We ran harmonic transition-state theory on rev-vdW-DF2 on the decomposition of adsorbed TaBr₂ to adsorbed TaBr and adsorbed Br on the nitrogen-terminated (101̄1) face of ε-TaN (remark: this method missed its lab check on barriers) and found that its log10 of the forward rate constant in s⁻¹ at 200 °C is 12.4, its log10 of the forward rate constant in s⁻¹ at 300 °C is 12.4, its log10 of the forward rate constant in s⁻¹ at 400 °C is 12.4 and its log10 of the site-normalized backward rate constant in s⁻¹ at unit coverages, 300 °C is 8.8.
We ran RPBE on C at the Σ3 (111)[1-10] symmetric tilt grain boundary in bcc Mo (one solute atom per 0.69 nm²) (remark: only its sign in r2SCAN was checked against measurements) and found that its Rice-Wang strengthening energy per solute atom (positive = strengthening, negative = embrittling), solute in its most stable site on either fracture surface is 0.82 eV.
When C-doped Si₃Ge (P-4m2, 0.694% of Si sites substituted, 2.5×10²⁰ cm⁻³) (ordered alloy, periodic array of neutral dopants, site beside 4 Si, at the undoped r2SCAN lattice, site symmetry -42m, no spin-orbit coupling) is calculated with DFT (r2SCAN) (remark: not checked against measurements; another form is close in energy, and other methods may prefer it), the CB group velocity divided by that of the pristine host, corrected for supercell folding and taken at the level one electron per impurity atom would reach is 1.01, the Bloch character of the unfolded conduction band at the filling level for one electron per dopant atom is 99 %, the carbon admixture in the conduction band at the level reached if each dopant gave one electron is 0.0 % and the wavefunction weight of the undoped conduction band on the replaced atom, at the nominal Fermi level for one electron per impurity atom is 0.2 %.
We ran r2SCAN ΔSCF on Sc_Si in diamond cubic silicon (space group Fd3̄m) (charge -1, atom: Si with 3 Si at 2.32 Å and 1 Sc at 2.60 Å, 2.6 Å from the defect) (remark: such values missed their lab check; one k-point can split like atoms by about 0.3 eV; the frozen core may make Si's shifts 10 to 20% too large) and found that its ΔBE(Si 2p) vs. defect-free bulk is -1.21 eV, its initial-state component of the silicon 2p XPS chemical shift, referenced to the defect-free host is -1.21 eV and its final-state relaxation contribution to the Si 2p BE shift from the perfect-lattice value is 0.00 eV.
When an antipolar o-Hf₀.₅Zr₀.₅O₂ (011) film (Pbca, freestanding, 5 cation layers thick) (orientation given in the axes of a 10.0 × 5.2 × 5.1 Å cell, Hf planes alternating with Zr planes, both faces clean) is calculated with r2SCAN+rVV10 (remark: the same calculation in HSE06 missed its lab check; it may have no barrier to the lower form; only metastable; the k-mesh can miss a band edge), the IE from the bulk valence band edge (higher-E_vac face) is 7.11 eV and the IE from the bulk valence band edge (lower-E_vac face) is 6.54 eV.
We ran PBEsol on rescaled r2SCAN geometries on a freestanding (001) thin film (t = 0.64 nm) of titanium disilicide (space group Fddd) (cell axes a, b, c in order of increasing length, atomic layers: 3, adsorbate: ordered atomic H on the top side, areal density: 5.1 atoms/nm²) (remark: this method missed its lab check on elements' work functions) and found that its WF (avg. of top and bottom faces) is 4.03 eV.
We ran LAK on r2SCAN geometries on an O atom (bonded to 3 In and 1 Ga; 3.51 Å from the defect) at an O vacancy (charge +2; the missing O was bonded to 4 In; nearest metals In at 2.1 Å, In at 2.4 Å, In at 2.6 Å, In at 2.6 Å and Zn at 3.4 Å) in amorphous InGaZnO_x (In/Ga/Zn molar ratio 10/1/1) (remark: such values missed their lab check; a learned potential made the glass; the sign means little, as η is near 1) and found that its ¹⁷O quadrupolar coupling constant C_Q is -2.09 MHz.
When CHNH₂* on W(110) is calculated with optB88-vdW//rev-vdW-DF2 (remark: the same calculation in rev-vdW-DF2 missed its lab check), the reaction energy to form it from the gases CH₄, NH₃ and H₂ is 0.16 eV.
When the reaction AlH3(N(CH3)3)* → AlH3* + N(CH3)3* on Al/Ni-terminated NiAl(110) precovered with 3.2 CH2CHCH2 per nm² (0.94 nm² of surface per periodic cell) is calculated with RPBE//rev-vdW-DF2 (remark: only an estimate, as no saddle converged; the clean surface's value is doubtful; the top lies below the separated reactants or products), the TS energy shift, covered minus clean surface, gas-referenced is 0.31 eV.
When the aqueous ligand substitution [Hf(OH)₄(H₂O)₂] + NH₂OH → [Hf(NH₂O)(OH)₃(H₂O)₂] + H₂O (ligand, in any protonation state: hydroxylamine) is calculated with r2SCAN-D4/SMD//B3LYP-D4 with no outer waters (remark: not checked against measurements, and ωB97M-V/SMD's mean absolute error on binding constants is 8.1 log units), the logarithm of the equilibrium constant (log_10 K) at 25 °C is 3.3.
When an ordered monolayer of the alkyne C10H18 (R-C≡CH → RCC* + ½ H2, R = octyl) on clean Co(0001) single-crystal surface (grafting density 5.44 molecules/nm², 2 per simulation cell) is calculated with rev-vdW-DF2 (remark: this kind of calculation missed its lab check; such tilts were far too large), the mean θ_tilt (tail axis to surface normal) is 23 deg.
When the aqueous Si(OSiH₃)₂(OCH₃)-OSiH₃ + HF + H₃O⁺ reaction (Si–O cleavage, SiO₂ cluster model) (microsolvated by 3 additional H2O, c(preassociated etchant) = 1 mol/L, associative path) is calculated with ωB97M-V/SMD//B3LYP-D4 (remark: this method missed its lab check), the electronic energy of the post-reactive complex measured from the reactants at infinite separation is -54.9 kJ mol⁻¹.
We ran PBE0-D3(BJ)//ωB97X-D3(BJ) on the gas-phase dissociative electron attachment e⁻ + YCl3(SMe2) → YCl3⁻ + Me2S (remark: not checked against measurements) and found that its thermochemical threshold at 0 K is -0.24 eV.
We ran transition-state theory on RPBE//r2SCAN+rVV10 on the reaction BH3(g) → BH2* + H* (dissociative adsorption; BH2 goes to the Sn atom and H to the Ge atom) at the two atoms of one dimer (bare Ge and bare Sn) on otherwise H-covered Ge(001)-2×1 (2.56 nm² cell) (remark: r2SCAN+rVV10 missed its lab check on barriers) and found that its log10 of the surface reaction rate constant in s⁻¹, starting from the adsorbed state, at 300 °C is 10.4, its log10 of the surface reaction rate constant in s⁻¹, starting from the adsorbed state, at 400 °C is 10.8 and its log10 of the surface reaction rate constant in s⁻¹, starting from the adsorbed state, at 500 °C is 11.1.
We ran r2SCAN+rVV10 on Co at the Ru(0001)/bilayer graphene coincidence interface (1 solute per 0.82 nm², 13:16 surface-cell coincidence, twist 13.9°, graphene strain -1% and -1%) (remark: the same calculation in r2SCAN missed its lab check; an idealized interface, with no sites tried inside the graphene) and found that its change in ideal cleavage energy per impurity atom with the impurity staying on graphene (Rice–Wang, negative if weakening) is 4.00 eV and its change in the work of separation per area (solute on the graphene fracture surface) is 0.78 J/m².
We ran HSE06 on r2SCAN geometries on an O atom (bonded to 3 In; 2.87 Å from the defect) at interstitial H (charge -1; as H on metal; nearest metals Ga at 1.7 Å, Zn at 1.8 Å, Ga at 2.9 Å, Zn at 2.9 Å and Ga at 3.2 Å) in non-crystalline InGaZnO₄ (remark: such values missed their lab check; a learned potential made the glass; usually not the lowest form at this charge) and found that its ¹⁷O quadrupolar coupling constant C_Q is 5.16 MHz.
We ran HSE06 on r2SCAN geometries on an In atom (bonded to 4 O; 3.08 Å from the defect) at interstitial H (charge +1; as a hydroxyl; nearest metals Zn at 2.4 Å, Ga at 2.4 Å, In at 2.7 Å, Zn at 3.1 Å and In at 3.1 Å) in amorphous InGaZnO_x (In/Ga/Zn molar ratio 1/3/2) (remark: such values missed their lab check, which had only other elements; a learned potential made the glass) and found that its ¹¹⁵In C_Q is -223 MHz.
When Ge_As in arsenic selenide (space group C2/m) (Wyckoff position 4i, 6-fold coordinated by Se at 2.68 Å on average, Δμi = 0 for all elements (elemental references)) is calculated with hybrid DFT (HSE06) (remark: not checked against measurements), the formation energy ΔEf with the Fermi level at the center of the bandgap is -0.15 eV, the most stable charge state with the Fermi level at midgap is 1 e, the E_form at the VBM (q = +1) is -0.66 eV and the E_form at the VBM (q = -1) is 0.51 eV.
We ran ωB97M-V//ωB97X-D3(BJ) on the gas-phase protolysis Rh(cod)Cp + HCOOH → Rh(HCOO)(cod) + CpH (cod: 1,5-cyclooctadiene) (remark: this method missed its lab check on transition metals' reaction enthalpies) and found that its 298 K reaction enthalpy is 67.7 kJ mol⁻¹, its Gibbs free energy of reaction at 100 °C and 1 bar is 66.2 kJ mol⁻¹, its Gibbs free energy of reaction at 200 °C and 1 bar is 65.7 kJ mol⁻¹, its Gibbs free energy of reaction at 300 °C and 1 bar is 65.3 kJ mol⁻¹ and its Gibbs free energy of reaction at 400 °C and 1 bar is 64.8 kJ mol⁻¹.
When the ligand transfer F* + Hacac → acac* + HF, which hands acac to a top La atom (originally bonded to 9 F) on LaF₃ (0001) (simulation cell with a 1.33 nm² cross-section parallel to the surface) is calculated with rev-vdW-DF2//r2SCAN+rVV10 (remark: r2SCAN+rVV10 missed its lab check on barriers; a higher saddle may lie on the way; a lower path may exist; other bonds change too), the energy barrier from the adsorbed state is 0.91 eV, the TS energy relative to separated reactants is -0.15 eV and the reverse activation energy from the adsorbed products is 0.21 eV.
We ran scalar-relativistic r2SCAN on the isolated neutral Zr–Pb diatomic system (lowest-lying state found, measured from the free-atom dissociation limit) (remark: not checked against measurements) and found that its E_int at R = 0.8 Å is 741.3 eV, its E_int at R = 0.9 Å is 456.0 eV and its E_int at R = 1 Å is 289.5 eV.
When the reaction O-H* + WCl5 → O-WCl4* + HCl on methylated amorphous SiO₂ as a model for SiOCH, with 2.8 Si–CH₃ nm⁻² and 1.4 OH nm⁻² (10 Pa gas pressure, 1.45 nm² cell) is calculated with transition-state theory on r2SCAN+rVV10 (remark: this method missed its lab check on sticking probabilities; one patch of a glass that a learned potential made; the slab may have a lower form), the log10(r_net / s⁻¹) per site at 150 °C, competing reactions neglected is 2.6, the log10(r_net / s⁻¹) per site at 250 °C, competing reactions neglected is 1.8, the log10(r_net / s⁻¹) per site at 350 °C, competing reactions neglected is 1.3 and the log10(r_net / s⁻¹) per site at 450 °C, competing reactions neglected is 1.0.
We ran DFT (PBEsol) on S segregated to the coincidence interface between Rh(111) and N-terminated wurtzite AlN(0001̄) (area per solute 0.75 nm², supercell with 4:3 surface cells, rotation angle 30°, in-plane strains in AlN of -0.1% and -0.1%) (remark: not checked against measurements; an idealized interface, with no sites tried inside the AlN) and found that its E_seg,min (from a bulk Rh substitutional site, negative if bound) is -1.64 eV.
We ran harmonic transition-state theory on rev-vdW-DF2 on *AlCl₃ + *RhCl₃ → *AlCl₄ + *RhCl₂ on the mixed Al/Rh-terminated RhAl(110) surface (remark: this method missed its lab check on barriers; close to its periodic image, so may depend on the cell's size; an earlier saddle may be higher; further bonds break past the saddle) and found that its log10 of the site-normalized forward rate constant in s⁻¹ at unit coverages, 200 °C is 11.9, its log10 of the site-normalized forward rate constant in s⁻¹ at unit coverages, 300 °C is 11.9, its log10 of the site-normalized forward rate constant in s⁻¹ at unit coverages, 400 °C is 11.9 and its log10 of the site-normalized backward rate constant in s⁻¹ at unit coverages, 300 °C is 8.0.
When the gas-phase EI fragmentation CH₂ClBr + e⁻ → [CHClBr]⁺ + H + 2e⁻ is calculated with CCSD(T)//ωB97X-D3(BJ), the thermochemical threshold at 0 K is 12.27 eV.
We ran HSE06 (relaxed in HSE06) on oxygen vacancy in amorphous In–Zn–O (In:Zn = 1:1) (sample #4, 162 atoms) (remark: a learned potential made the glass; not checked against measurements; the RPA puts such levels lower in energy) and found that its EC − ε(+2/0) with each charge state at its lowest-energy site is -0.31 eV.
We ran r2SCAN+rVV10 with HSE06 band edges on Bi_S in molybdenite (molybdenum disulphide) (space group P6₃/mmc) (remark: this method missed its lab check on levels) and found that its ZPL of the conduction-band-to-defect transition (initial charge state 0) is 1.14 eV, its Franck–Condon shift for electron capture at charge 0 is 0.06 eV and its full width at half maximum of the emission band at 300 K for electron capture at charge 0 is 0.13 eV.
We ran PBE0-D3(BJ)//ωB97X-D3(BJ) on the reactant complex of the gas-phase oxidative addition Ru(Me-amd)2(CO) + H2O → RuH(Me-amd)2(OH)(CO) (singlet; Me-amd: N,N'-dimethylacetamidinate) (remark: not checked against measurements) and found that its relative enthalpy at 298 K (vs. separated reactants) is -73.6 kJ mol⁻¹.
We ran scalar-relativistic LDA on the isolated neutral Be–Au diatomic system (energies in the center-of-mass system, classical scattering by the repulsive branch of the lowest state identified) (remark: not checked against measurements) and found that its momentum-transfer cross section at 100 eV is 2.48 Å², its momentum-transfer cross section at 300 eV is 1.41 Å², its momentum-transfer cross section at 1000 eV is 0.656 Å² and its momentum-transfer cross section at 3000 eV is 0.290 Å².
We ran DFT (PBEsol) on Heusler AlCu₂Zr (r²SCAN geometry) and found that its G/A (ballistic) across (001) is 0.574 ×10¹⁵ S/m², its G/A (ballistic) across (110) is 0.609 ×10¹⁵ S/m² and its G/A (ballistic) across (111) is 0.646 ×10¹⁵ S/m².
When the Sn_Hf-Hᵢ associate in monoclinic hafnia (charge -1, C1 symmetry, atom: the defect's H, with 3 Hf and 4 O as neighbours) is calculated with DFT (r2SCAN), the Einstein frequency along the stiffest axis (all other atoms fixed) is 1434 cm-1, the middle principal Einstein frequency of the atom with the rest of the lattice held fixed is 1347 cm-1 and the lowest vibrational wavenumber from the single-atom partial Hessian (all other atoms frozen) is 883 cm-1.
We ran LDA on r2SCAN+rVV10 geometries on a free-standing (01-11) film of 2 cation layers cut from hexagonal (P-3m1) La2O3 (indexed with a = 3.9 Å, b = 3.9 Å, c = 6.1 Å, no adsorbates) (remark: not checked against measurements) and found that its surface formation energy (mean of both faces) is 0.8 J/m^2, its energy relative to the bulk hexagonal (P-3m1) phase is 701.9 meV per cation and its magnitude of the vacuum potential step across the slab is 0.00 eV.